Calculated properties

When Fe6CoCr (space group No. 139) is calculated with OFR2 (remark: doubtful: it includes the strain energy of another functional's geometry), the formation energy per atom is 0.0 eV atom⁻¹. When Al4CoHf2 (space group No. 8) is calculated with r²SCAN+rVV10 (remark: doubtful: it includes the strain energy of another functional's geometry), the formation energy per atom is -0.3 eV atom⁻¹. We ran DFT-LDA on MnLiCs2Cl6 (space group No. 225) (remark: doubtful: it includes the strain energy of another functional's geometry) and found that its formation energy per atom is -1.7 eV atom⁻¹. We ran PBEsol+D3(BJ) on AuCu7 (space group No. 187) (remark: doubtful: it includes the strain energy of another functional's geometry) and found that its formation energy per atom is 0.0 eV atom⁻¹. When Ge3In2Te6 (space group R-3m) is calculated with rev-vdW-DF2, the formation energy per atom is -0.2 eV atom⁻¹. When Hf2OBr5 (space group No. 139) is calculated with GGA-PBEsol, the formation energy per atom is -1.7 eV atom⁻¹. When CdCuAs (space group I41md) is calculated with MACE-MPA-0 (machine-learned potential), the formation energy per atom is 0.1 eV atom⁻¹. We ran SCAN on NbB3 (space group No. 166) (remark: doubtful: it includes the strain energy of another functional's geometry) and found that its formation energy per atom is -0.5 eV atom⁻¹. We ran HSE on Al2SnZnMg (space group No. 107) (remark: doubtful: it includes the strain energy of another functional's geometry) and found that its formation energy per atom is 0.1 eV atom⁻¹. We ran GGA-PBEsol on Hf5Cr2N3 (space group R-3m) and found that its formation energy per atom is -0.9 eV atom⁻¹. When FeTi2N (space group No. 166) is calculated with MACE-MPA-0 (machine-learned potential) (remark: doubtful: it relaxed to a cell whose proportions differ from the given one's by over 8%), the formation energy per atom is -0.9 eV atom⁻¹. When Hf2WTaC4 (space group No. 12) is calculated with GGA-PBEsol, the formation energy per atom is -0.7 eV atom⁻¹. When Cr5Nb (space group No. 65) is calculated with revTPSS (remark: doubtful: it includes the strain energy of another functional's geometry), the formation energy per atom is 0.1 eV atom⁻¹. We ran LAK on HfNbS4 (space group C2/m) (remark: doubtful: it includes the strain energy of another functional's geometry) and found that its formation energy per atom is -1.5 eV atom⁻¹. When Os3Pd4 (space group C2/m) is calculated with BEEF-vdW, the formation energy per atom is 0.2 eV atom⁻¹. We ran r²SCAN on Sn2InNi9 (space group No. 187) (remark: doubtful: it includes the strain energy of another functional's geometry) and found that its formation energy per atom is 0.4 eV atom⁻¹. When Ga2In2Sc3N7 (space group No. 160) is calculated with MACE-MPA-0 (machine-learned potential), the formation energy per atom is -0.7 eV atom⁻¹. We ran HSE on Ba5Sb2OS (space group No. 123) and found that its formation energy per atom is -1.8 eV atom⁻¹. When Ni2SiSe4 (space group No. 227) is calculated with GGA-PBEsol, the formation energy per atom is -0.3 eV atom⁻¹. When Cu3Fe5 (space group No. 166) is calculated with GGA-PBEsol, the formation energy per atom is 0.2 eV atom⁻¹. We ran RPA@PBEsol on IrMoTaV (space group No. 216) (remark: doubtful: it includes the strain energy of another functional's geometry) and found that its formation energy per atom is -0.4 eV atom⁻¹. When ordered SrMg0.25Zn0.75 (space group No. 139) is calculated with GGA-PBEsol, the formation energy per atom is -0.1 eV atom⁻¹. We ran GGA-PBEsol on MnCdZn2 (space group I4/mmm) and found that its formation energy per atom is 0.2 eV atom⁻¹. When InScSe2 (space group C2/m) is calculated with r²SCAN, the formation energy per atom is -1.3 eV atom⁻¹. When AgAu5Sb (space group No. 123) is calculated with PET-OMat-S (machine-learned potential), the formation energy per atom is 0.0 eV atom⁻¹. When Pd3PtGe2Si2 (space group No. 99) is calculated with DFT-LDA (remark: doubtful: it includes the strain energy of another functional's geometry), the formation energy per atom is -0.5 eV atom⁻¹. When GaNa4Br5 (space group No. 12) is calculated with r²SCAN, the formation energy per atom is -1.6 eV atom⁻¹. When C6HI2N3O6 (space group C2) is calculated with rVV10, the formation energy per atom is -0.1 eV atom⁻¹. We ran DFT-LDA on GaZnIr2 (space group No. 225) and found that its formation energy per atom is -0.4 eV atom⁻¹. When In3PtZr4 (space group No. 123) is calculated with rVV10 (remark: doubtful: it includes the strain energy of another functional's geometry), the formation energy per atom is -0.4 eV atom⁻¹. When La3Au2 (space group R-3c) is calculated with OFR2, the formation energy per atom is -0.6 eV atom⁻¹. When Bi2Cu3KRb2 (space group No. 166) is calculated with r²SCAN+D3(BJ) (remark: doubtful: it includes the strain energy of another functional's geometry), the formation energy per atom is -0.1 eV atom⁻¹.